{"formula": "Na₃CuO₃", "sg": "P4₂/mnm", "case": "(110) biaxial strain, ε = +1.5%", "xc": "GGA-PBEsol", "remark": "doubtful", "electron band mass [mₑ]": 2.71}
{"formula": "θ-Al₂O₃", "sg": "C2/m", "case": "+3% [010] uniaxial strain", "xc": "GGA-PBE", "electron band mass [mₑ]": 0.36}